Computed values

Compound & Space group & Case & Theory & Remark & Energy relative to the C2 ordering with 100% unlike pairs [meV per atom] \\
\hline
LaScHf$_{2}$O$_{7}$ & Immm & C2 ordered phase, 67% dissimilar pairs & revPBE & doubtful: it includes the strain energy of another functional's geometry & -3.752 \\
selenium monosulfide (SeS) & P1 & P1 ordered phase, 33% dissimilar pairs & PBEsol+D3 & - & -30.75 \\